formula	symmetry	system	functional	remark	result
a-InGaZnO (In:Ga:Zn = 2:1:1)	-	Ga atom (bonded to 5 O; 2.42 Å from the defect) at an O vacancy (charge +2; the missing O was bonded to 2 In, 1 Ga and 1 Zn; nearest metals In at 2.1 Å, Ga at 2.4 Å, In at 2.7 Å, Zn at 2.7 Å and In at 3.5 Å)	r2SCAN	such values missed their lab check; a learned potential made the glass	nuclear quadrupole coupling constant C_Q of ⁷¹Ga -20.4 MHz; electric field gradient asymmetry parameter 0.63
wurtzite aluminium nitride	-	Y replacing Al complexed with Y replacing Al (Y_Al–Y_Al), charge -1, spin 1/2, about Cs symmetry, nucleus: Al with 4 N at 1.85 to 1.90 Å, 3.18 Å from the atom with the most spin, mean of 2 alike	DD-PBE0 on HSE06 geometries	rough, as it's sensitive to the k-mesh; the isotropic part lacks core polarization	isotropic ²⁷Al HFCC 20.7 MHz; ²⁷Al anisotropic hyperfine constant b (A∥ = a + 2b) 0.68 MHz
AlH3(N(CH3)3) adsorbed on Al/Rh-terminated RhAl(110) precovered with 15.8 Al per nm²	-	simulation cell of 1.01 nm² in the surface plane	RPBE//rev-vdW-DF2	the same calculation in rev-vdW-DF2 missed its lab check on clean surfaces; the surface itself rearranges; an adsorbed state may be short-lived; it may split as it lands	coverage-induced change in adsorption energy from the clean surface (positive if weaker) 1.75 eV
sixfold-coordinated site on ScF3(100)	-	reaction Sc(Me2amd)* + F* + H(Me2amd)(g) → Sc(Me2amd)2* + HF(g) (Me2amd = N,N'-dimethylacetamidinate) at a top Sc atom (originally bonded to 6 F), lateral cell area of 1.62 nm²	r2SCAN+rVV10	not checked against measurements; a state may be metastable	energy of reaction for ligand uptake 0.79 eV
HfO2	Pca21	La on Hf's site next to Mg on Hf's site, charge 0, spin 1/2, about C1 symmetry, nucleus: Hf with 7 O at 2.05 to 2.22 Å, 2.17 Å from the atom with the most spin	DD-PBE0 on HSE06 geometries	the electron may be partly the host's own; the isotropic part lacks core polarization	¹⁷⁷Hf isotropic hyperfine parameter a_iso -16.2 MHz; dipolar ¹⁷⁷Hf hyperfine coupling constant T (A∥ = a_iso + 2T) 0.53 MHz
short-circuited metal-insulator-metal stack (metal: Pt(111), insulator: wurtzite Al0.67Sc0.33N(0001))	-	8 cation planes thick, ordered alloy with zigzag chains of the rarer cation, fcc Pt strained to fit the film, abrupt single-domain model, with Mo in place of the metal of the electrode's first plane at its top interface	LDA on r2SCAN+rVV10 geometries	not checked against measurements; an electrode reconstructed; such voltages were far off in lab checks, mostly with the wrong sign	built-in voltage Vbi (top minus bottom electron barrier, D = 0) -0.79 V
abstraction reaction H + Ta(N(CH3)2)5 → Ta(CH3NCH2)(N(CH3)2)4 + H2 (gas phase)	-	-	ωB97X-D3(BJ)	-	q_Hirshfeld(Ta) in product 1 0.73 e; d(H–H) of the new bond in the second product 0.76 Å; Mayer BO (new H-H bond, product 2) 1.00
gas-phase dissociation NiH(dmamp)⁻ → NiH + dmamp⁻	-	dmamp: 1-dimethylamino-2-methyl-2-propoxo	ωB97M-V//ωB97X-D3(BJ)	not checked against measurements	dissociation energy (T = 0 K) 2.55 eV
(101)-oriented alpha-cristobalite SiO2 with a silanol number of 4.9 OH/nm2 (all single silanols)	-	reaction O-H* + BCl3 + MeNH2 → O-BCl2* + MeNH2·HCl (first ligand exchange), periodic cell with a 1.63 nm² cross section	RPBE//r2SCAN+rVV10	r2SCAN+rVV10 missed its lab check on barriers; a barrierless path may exist; a higher saddle may lie on the way; the saddle covers only a later part of the step; the saddle covers only part of the step	back-reaction barrier from the surface-bound products 0.24 eV
monoclinic (P21/c) Hf0.5Zr0.5O2 where La and Ce occupy 6.25% and 3.12% of the cation sites and compensating vacancies occupy 1.56% of the O sites	-	fully relaxed, single Zr15Hf14La2CeO63 SQS	r2SCAN+rVV10	not checked against measurements	theoretical bandgap (counting any defect levels) 2.10 eV
AlSb (F-43m) with Se on 3.12% of the Sb sites (5.4×10²⁰ cm⁻³)	-	periodic array of neutral dopants, at the undoped r2SCAN+rVV10 lattice, no spin-orbit coupling	HSE06 on r2SCAN geometries	not checked against measurements; its carriers are neither clearly free nor bound	energy of the L valley above the CBM (undoped) 0.191 eV; energy separation of the Γ valley from the lowest conduction band minimum in the undoped crystal 0.527 eV
hafnium(III) nitride (HfN)	No. 225	vacancy-mediated migration of Pd, occupying the N lattice site, associated with a missing N atom	RPBE on r2SCAN geometries	the same calculation in r2SCAN missed its lab check	activation energy of diffusion at a fixed vacancy concentration 2.99 eV